[DFT (r2SCAN)] RhAl (rhodium aluminide) (Pm3̄m, No. 221), vacancy-mediated Bi diffusion, on Rh's site, paired with a vacancy of Rh: q_Bader(Bi) at the transition state = -0.73 e, m_Bi at the TS = 0 μ_B, saddle-point relaxation volume = 20.0 Å³, shortest Bi–Al separation in the transition-state geometry = 2.71 Å, shortest Bi–Rh separation in the transition-state geometry = 2.91 Å
[DFT (r2SCAN)] MoSi2 (I4/mmm), Bi on Mo's site: QTAIM atomic charge q(Bi) = 0.28 e, Bi magnetic moment = 0 μ_B, relaxation volume ΔV_rel = 19.5 Å³, shortest bismuth-silicon distance = 2.81 Å, shortest bismuth-molybdenum distance = 3.20 Å